Simulation summary

Task: estimate the DFT-PBEsol result for Li2GeS3 [Imm2].
Answer: static ε_r 7.7

Q: What does DFT-r2SCAN give for Mg2NaCsAs2 [P4mm]?
A: The formation energy is -0.78 eV/atom.

Task: estimate the DFT-HSE06 result for TiBaAs2O8 [P-3].
Answer: average volume per atom 14.7 Å³ per atom

Task: estimate the DFT (LDA) result for Ba2CaC3N6 [C2/m].
Answer: average volume per atom 17.1 Å³ per atom

Q: What does MACE-MPA-0 (machine-learned potential) give for Ca2PtO4 [Cmmm]?
A: The formation energy is -2.19 eV/atom.

Task: estimate the WC result for Al4NiRu3 [Pmmm].
Answer: calculated bandgap energy 0.00 eV

Task: estimate the DFT-PBEsol result for Nb3HfCN3 [P3m1].
Answer: average volume per atom 10.8 Å³ per atom

Task: estimate the PET-OMAD-S (machine-learned potential) result for BaPd2Sb [R-3m].
Answer: lowest zone-center optical phonon frequency (negative if imaginary) 61.66 cm⁻¹